## trigonal Ge$_2$As$_2$Te$_5$ [P-3m1], cadmium atom occupying a germanium lattice site, 1 in 8
CAM-B3LYP results
calculated max. energy gap near E$_F$: 2.553 eV
calculated gap between the highest occupied and lowest unoccupied levels: 2.553 eV

## tetragonal CdZn$_4$O$_5$ [I-4]
HSE06 results
calculated max. energy gap near E$_F$: 1.975 eV
calculated gap between the highest occupied and lowest unoccupied levels: 1.975 eV

## monoclinic Sn$_2$SSe$_2$Te [C2/m]
HSE06 results
calculated max. energy gap near E$_F$: 0.380 eV
calculated gap between the highest occupied and lowest unoccupied levels: 0.380 eV

## triclinic Al$_6$PAsSb$_4$ [P1]
DD-r2SCANH results
calculated max. energy gap near E$_F$: 1.624 eV
calculated gap between the highest occupied and lowest unoccupied levels: 1.624 eV